First-principles data

Q: What does GGA-PBEsol give for the step edge parallel to [011] between (100) terraces of Cu [Fm-3m] (non-reconstructed (5 -1 1) vicinal slab, 1 ML step height, 6.3 Å terrace width)?
A: The step relaxation energy per period (unrelaxed minus relaxed) is 29 meV, the number of extra broken bonds per step period relative to the terraces (3.03 Å cutoff) is 1, the translational period parallel to the ledge is 2.52 Å and the step height is 1.78 Å.

Task: estimate the ωB97M-V//ωB97X-D3(BJ) result for gas-phase negative ion formation via e⁻ + GeBrI2 → GeI2⁻ + Br (remark: not checked against measurements).
Answer: thermochemical threshold E_th(0 K) -0.33 eV

Task: estimate the GGA-PBEsol result for migration of the hydrogen interstitial in Ru (path: the lowest for long-range travel along one line) (remark: this method missed its lab check).
Answer: minimum eigenvalue of ΔP_ij = P_ij(saddle) − ⟨P_ij(ground state)⟩, averaged over orientations, P being the elastic dipole tensor (positive for expansion) -1.1 eV, intermediate principal component of the activation elastic dipole, saddle point minus orientation-averaged ground state (positive if it expands the crystal) 3.7 eV and highest principal value of the activation elastic dipole tensor (saddle point minus orientation-averaged ground state, positive for expansion) 3.7 eV

Task: estimate the scalar-relativistic MP2 result for an isolated system of one neutral aluminum atom and one neutral arsenic atom (zero of energy at infinitely separated atoms, lowest electronic state obtained) (remark: not checked against measurements).
Answer: V(r = 0.5 Å) 863.0 eV, V(r = 0.6 Å) 500.5 eV, V(r = 0.7 Å) 287.9 eV, V(r = 0.8 Å) 170.5 eV, V(r = 0.9 Å) 105.7 eV and V(r = 1 Å) 68.33 eV